Calculated properties

- H adatom on Mo(321) already carrying 9.0 CO species/nm², lateral cell area: 1.11 nm²: rev-vdW-DF2 (remark: the layer has a lower arrangement that the search missed; the search may have missed a lower arrangement of the layer) shortest bond from adsorbate H to surface Mo 1.92 Å
- adsorbed H atom on the Si-terminated Mo₃Si(110) surface precovered with 6.7 I atoms/nm², lateral cell area: 1.35 nm²: rev-vdW-DF2 shortest bond from adsorbate H to surface Mo 1.91 Å